With r²SCAN, we obtain for W2FeB2 in Immm an atomic volume of 10 Å^3/atom.